First-principles data

Task: estimate the DFT-PBEsol result for the band of the rock of CH2 bonded to C and Ir (mixed with the skeletal bend at C bonded to three C and Pt; one mode per cell) at the reacting site after the step Pt(MeCp)Me3 → C9H15Pt* + H* (Pt(MeCp)Me3 dissociates at a C-H bond of the ring's methyl) on Ir(111), with a quarter layer of O in fcc hollows (2×2) (in-plane cell area of 1.0 nm²) (remark: such values missed their lab check in r2SCAN+rVV10; the product may have lower forms; less sure, as it couples to atoms that were held).
Answer: harmonic frequency ω 333 cm^-1

Task: estimate the DD-PBE0 on HSE06 geometries result for the aluminum–vacancy pair (V<sub>C</sub>–Al<sub>C</sub>) in diamond (C) (charge -2, spin 1/2, about C2h symmetry, nucleus: Al with 6 C at 2.00 to 2.02 Å, part of the defect, 2.02 Å from the atom with the most spin) (remark: the isotropic part lacks core polarization).
Answer: ²⁷Al isotropic hyperfine coupling constant -64.5 MHz and ²⁷Al dipolar hyperfine coupling b (A<sub>∥</sub> = a<sub>iso</sub> + 2b) 1.51 MHz